{"compound": "ScGaAl2N4", "space_group": "Cm", "method": "DFT-PBEsol", "cell volume per atom [Å^3/atom]": 12}
{"compound": "cubic RuAuZn2", "space_group": "Fm-3m", "method": "DFT-r2SCAN", "cell volume per atom [Å^3/atom]": 14}
{"compound": "trigonal LaScCu2Ga2", "space_group": "P-3m1", "system": "under an applied pressure of 3 GPa", "method": "DFT (LDA)", "cell volume per atom [Å^3/atom]": 18}
{"compound": "tetragonal TaW3", "space_group": "P4/nmm", "method": "optB86b-vdW", "cell volume per atom [Å^3/atom]": 16}